Simulation summary

Compound & Space group & System & Theory & Remark & Result \\
\hline
alpha-quartz silicon dioxide & - & Cr at the Si position, charge -1, spin 3/2, about C2 symmetry, nucleus: Si with 4 O at 1.58 to 1.63 Å, 3.16 Å from the atom with the most spin, mean of 2 alike & DD-PBE0 on HSE06 geometries & the isotropic part lacks core polarization & isotropic HFCC of ²⁹Si -5.83 MHz; anisotropic part b of the silicon-29 hyperfine interaction (where A∥ = a + 2b) -0.84 MHz \\
amorphous Ta$_{2}$O$_{5}$ with 4.7 OH/nm² & - & reaction O-H* + MoO2Cl2 → O-MoO2Cl* + HCl at a full inhibitor layer of trimethoxy(propyl)silane (bound by Si(nPr)(OMe)3 + H* → SiC5H13O2* + CH4O; 1.6 per nm²), 10 Pa gas pressure, 1.27 nm² cell & transition-state theory on optB88-vdW//r2SCAN+rVV10 & not checked against measurements; one patch of a glass that a learned potential made; the slab has a lower form; with estimated vibrations & log10 of the net rate per site in s⁻¹ at 250 °C, ignoring competing reactions 2.3; log10 of the net rate per site in s⁻¹ at 400 °C, ignoring competing reactions 1.6; log10 of the net rate per site in s⁻¹ at 550 °C, ignoring competing reactions 1.2 \\
complex of an O vacancy with extra H and F near the SiO$_{2}$/InGaZnO$_{4}$ interface (both amorphous, model 2) & - & distance from interface 1 into the amorphous SiO$_{2}$: 1.7 Å & r2SCAN meta-GGA & one site in one model; shallow levels aren't counted; the defect moves or rebonds away from this site & stable charge state q at E$_{F}$ = E$_{V}$ (amorphous InGaZnO$_{4}$) 2 e; stable defect charge for the Fermi level at the bottom of the conduction band of amorphous InGaZnO$_{4}$ 0.00 e \\
bare TiN(100) surface & - & ordered monolayer of the thiol C12H10S (R-SH → RS* + ½ H2, R = biphenyl-4-yl), 4.48 molecules per square nanometre, with 2 in the computational cell & optB88-vdW on rev-vdW-DF2 geometries & not checked against measurements; noisy by about 0.05 eV & work function of the bare surface 3.18 eV \\
a-Si$_{3}$N$_{4}$ with 4.3 NH$_{2}$/nm² and 4.3 NH/nm² & - & reaction NH2* + EtOH → OEt* + NH3 (EtOH = ethanol), 1.16 nm² periodic slab model & r2SCAN+rVV10 & one patch of a glass that a learned potential made; the slab has a lower form & q$_{Bader}$ of the reacting Si atom at the transition state 3.22 e; q$_{Bader}$ of the reacting N atom at the transition state -1.44 e; q$_{Bader}$ of the reacting O atom at the transition state -1.32 e; q$_{Bader}$ of the reacting H atom at the transition state 0.54 e \\
rutile TiO$_{2}$ with 1 Ti replaced by Sn in a supercell of 8 formula units & - & (110) film clamped to the lattice of RuO2, space group C2/m, the ideal rutile cell's axes a ≤ b, single domain at 0 K and fixed strain & DFT-LDA & the same calculation in r2SCAN+rVV10 missed its lab check; functionals disagree on whether it's polar; undoped rutile TiO2 comes out much too soft & cross-plane relative permittivity ε$_{r}$ from the D–E chord between ±1 MV/cm 302; induced OOP polarization at a bias field of 1 MV/cm 26.67 μC/cm²; stored energy density at an out-of-plane field of 1 MV/cm 9.30 J/cm³ \\
Cl substituting for Al at the Σ3 (111)[1-10] symmetric tilt grain boundary in CsCl-type NiAl & - & 1.76 solute atoms per nm² & LAK + Landauer transport & the same calculation in r2SCAN missed its lab check on pure metals' clean boundaries; may not be converged & Δγ$_{GB}$ (specific resistance change from the clean GB) 0.458 fΩ m²; specific resistance (resistance × area) 1.18 fΩ m²; mean electron reflection probability 55.9 %; Landauer–Büttiker conductance per unit area 0.4754 ×10¹⁵ S/m² \\
gas-phase reaction CoCp(CO)(PH3) → CoCp(PH3) + CO & - & - & a collision-limit estimate on ωB97M(2)//PBE0-D3(BJ) & not checked against measurements; far from the other functionals & upper-limit estimate of log10(k$_{∞}$ / s⁻¹) at T = 200 °C -14.9; upper-limit estimate of log10(k$_{∞}$ / s⁻¹) at T = 300 °C -9.0; upper-limit estimate of log10(k$_{∞}$ / s⁻¹) at T = 400 °C -4.9 \\
non-crystalline In-Ga oxide of metal composition In:Ga = 1:1 & - & Ga atom (neighbours O at 1.82, 1.83 and 1.90 Å; H at 1.62 Å; nearest metal Ga at 3.15 Å; 1.62 Å from the defect) at an O vacancy holding one H (charge +1; as H on metal; the missing O was bonded to 1 In and 2 Ga; nearest metals Ga at 1.7 Å, In at 2.2 Å, Ga at 2.8 Å, In at 3.4 Å and Ga at 3.6 Å) & LAK ΔSCF on r2SCAN geometries & not checked against measurements; a learned potential made the glass; includes a lasting rearrangement of the glass; without the cell's charged background, about 0.2 eV higher per unit of positive charge & Ga 2p core-level binding energy shift relative to the Ga average in the defect-free film 0.13 eV \\
amorphous InGaZnO$_{4}$ & - & metal with a share of the trapped electrons at an O vacancy (charge 0) & r2SCAN meta-GGA & such values missed their lab check; a learned potential made the glass; some sites may ionize in a larger cell; some sites include a lasting rearrangement of the glass & size of the quadrupole coupling C_Q of ⁶⁷Zn (mean over the 3 sites where it's bonded to 4 O) 11.9 MHz; gallium-71 quadrupolar coupling magnitude C_Q averaged across 38 sites where the atom is gallium 18.4 MHz; absolute ⁷¹Ga C_Q (lowest of 38 sites where that metal is Ga) 6.8 MHz; largest absolute ⁷¹Ga NQCC (C_Q) across 38 sites where that atom is Ga 32.4 MHz; standard deviation (1σ) of the magnitude of the ⁷¹Ga quadrupolar coupling constant C_Q over 38 sites where that atom is Ga 6.6 MHz; size of the quadrupole coupling C_Q of ⁷¹Ga (mean over the 30 sites where it's bonded to 3 O) 18.0 MHz \\
amorphous In-Ga-Zn-O (In:Ga:Zn = 1:4:1) & - & O atom (bonded to 1 In and 2 Ga; 2.85 Å from the defect) at an O vacancy holding one H (charge +1; as H on metal; the missing O was bonded to 1 In and 2 Ga; nearest metals Ga at 1.9 Å, In at 2.5 Å, Ga at 2.9 Å, Ga at 2.9 Å and Ga at 3.3 Å) & r2SCAN meta-GGA & not checked against measurements; a learned potential made the glass; without the cell's charged background, about 0.2 eV higher per unit of positive charge; with the core hole its sign may differ & O 1s XPS binding energy shift (initial-state approximation) referenced to the mean of all O sites in the defect-free film -0.27 eV; initial-state chemical shift of the O 1s XPS binding energy from the same atom's defect-free value 0.18 eV \\
2H-MoSe$_{2}$ (P63/mmc) with a substitutional Br_Se density of 5.0×10²⁰ cm⁻³ (1.56% of the Se sublattice) & - & periodically doped bulk layered solid, neutral dopants, cell held at the pristine r2SCAN+rVV10 size and shape, no spin-orbit interaction & r2SCAN on r2SCAN+rVV10 geometries & the same calculation in HSE06 missed its lab check & theoretical doped-minus-undoped band gap difference using the host-like band edges -0.064 eV \\
rutile SnO2 & P42/mnm & Ga on Sn's site, in its lowest form at each charge & DD-r2SCAN & the supercell may bias an open shell's anisotropy; not checked against measurements & rate of change of the formation energy with equibiaxial tensile strain in (001), charge +1, Fermi level at the top of the valence band 14 meV/%; linear coefficient of E$_{f}$(ε) for uniaxial stress in the [100] direction, ε > 0 in tension, charge state +1, ε$_{F}$ at the VBM 3 meV/% \\
diamond cubic Si & Fd-3m & Pd on Si's site next to interstitial H, charge 0, C1 symmetry & HSE06 at r2SCAN's lattice & - & H–Pd bond length at the defect (64-site supercell, single k-point) 1.668 Å \\
BaPd$_{2}$P$_{2}$ & P4/mmm & at the r2SCAN equilibrium geometry & r2SCAN meta-GGA & - & ⟨v$_{F}$⟩ 9.04 ×10⁵ m/s \\
a shorted capacitor of tetragonal (P4mm) PbTiO3 (001) between Pt(001) electrodes & - & 17 cation planes thick, ending in TiO2, at -1% biaxial strain, fcc Pt strained to fit the film, abrupt single-domain model, at the interface that the polarization points away from & r2SCAN+rVV10 & not checked against measurements & areal density of O(film)–Pt(electrode) contacts 13.6 per nm²; shortest O(film)–Pt(electrode) distance 2.06 Å; mean interfacial bond length between film O and electrode Pt 2.06 Å; areal density of Ti(film)–Pt(electrode) contacts 27.1 per nm²; shortest Ti(film)–Pt(electrode) distance 3.08 Å; mean interfacial bond length between film Ti and electrode Pt 3.08 Å \\
monoclinic hafnium dioxide & P2$_{1}$/c & Mg–vacancy complex (Mg$_\text{Hf}$–V$_\text{O}$), charge -1, spin 1/2, on the O site with 3 Hf at a mean 2.08 Å, about C1 symmetry, nucleus: O with 3 Hf at 2.08 to 2.21 Å and 1 Mg at 2.33 Å, 4.43 Å from the atom with the most spin & r2SCAN on HSE06 geometries & in a test radical the isotropic part was over 25% off the all-electron value & Fermi contact hyperfine coupling a$_{iso}$ of ¹⁷O -17.1 MHz; uniaxial hyperfine constant b of the oxygen-17 nucleus (A∥ = a + 2b) -4.34 MHz \\
unsupported 7-cation-layer ZrO$_{2}$ (110) slab cleaved from the monoclinic P21/c phase & - & unpassivated & LDA on r2SCAN+rVV10 geometries & not checked against measurements & surface energy (mean of both faces) 1.80 J/m²; E$_{rel}$ (reference: bulk monoclinic P21/c) 617.3 meV per cation; absolute vacuum-level difference between the two surfaces 0.06 eV \\
neutral Zr atom interacting with a neutral In atom in vacuum & - & lowest state identified, spin-unrestricted SCF & scalar-relativistic r2SCAN & - & excess of α over β electrons at an interatomic distance of 2.2 Å 5; excess of α over β electrons at an interatomic distance of 2.4 Å 5; excess of α over β electrons at an interatomic distance of 2.6 Å 5 \\
GeBr$_{2}$ + I⁻ channel of DEA to gaseous GeBr$_{2}$I & - & - & PBE0-D3(BJ)//ωB97X-D3(BJ) & not checked against measurements & thermochemical threshold at 0 K -1.93 eV \\
O-site C in an o-phase Hf$_{0.5}$Zr$_{0.5}$O$_{2}$ capacitor with W(001) top and bottom electrodes & - & at interface 1 in the electrode's terminating plane, bound to 2 Hf + 1 W, defect density 7.5×10¹³ per cm² & DFT (PBEsol) & one site in one model; the defect moves or rebonds away from this site; the oxide holds a little charge at the Fermi level; only its sign was checked against measurements & ΔSBH for electrons (positive = increase in effective work function) 0.02 eV \\
N in the core of the Σ13 (431)[-111] STGB in FCC Cu & - & boundary loaded with 1.02 solute atoms per nm² & r2SCAN meta-GGA & this method missed its lab check & impurity segregation energy at its preferred segregation site, relative to its preferred site in bulk copper (negative if bound) -0.76 eV \\
Si-O• near SiO$_{2}$/Si(001) (model 2) & - & 3.4 Å into the amorphous SiO2 from interface 2, total charge 0, reaction: O-H + H′2 → O-H′ + HH′ & HISS & one path at one site in one model; the same calculation in HSE06 missed its lab check & initial-state energy E$_{IS}$ referenced to the isolated neutral passivated dangling bond and H$_{2}$(g) 0.34 eV; TS energy vs. isolated neutral passivated site + H$_{2}$(g) 3.15 eV; product-state energy referenced to the isolated neutral passivated defect and gaseous H$_{2}$ 0.33 eV \\
bare W(110) slab & - & reaction Hf(NMe2)4 → C8H23HfN4* + H* (by C-H scission; Hf(NMe2)4 = tetrakis(dimethylamido)hafnium) at a full inhibitor layer of 1-hexyne (bound by BuCCH → C6H9* + ½ H2; 5.4 per nm²), 10 Pa gas pressure, 1.48 nm² cell & transition-state theory on optB88-vdW//r2SCAN+rVV10 & not checked against measurements; from a constrained structure, not a true saddle; the final products' energy is unknown; with estimated vibrations & log10 of the net rate per site in s⁻¹ at 150 °C, ignoring competing reactions -56.1; log10 of the net rate per site in s⁻¹ at 250 °C, ignoring competing reactions -46.7; log10 of the net rate per site in s⁻¹ at 350 °C, ignoring competing reactions -40.2 \\